DFT results

CdZnTe2 [P3m1], (11-20) surface, 8.8 Å film; PBE0@PBE; computed smallest valence-to-conduction band gap at the same k-point 3.196 eV
ordered Mg0.5Zn0.5Se (11-20) [No. 160], film thickness 6.2 Å; PBE+D3; computed smallest valence-to-conduction band gap at the same k-point 2.432 eV
Li3PS2Se2 (110) [No. 42], film thickness 5.8 Å; HSE06@PBE (remark: doubtful: the step to a band edge, which was taken from another method's bands, may not hold here); computed smallest valence-to-conduction band gap at the same k-point 3.286 eV
As2Te3 [No. 12], free-standing 2D crystal, layer count 4; HSE06@PBE; computed smallest valence-to-conduction band gap at the same k-point 0.800 eV [experimental value: bulk As2Te3 (C2/m): band gap = 1.0 eV (298 K)]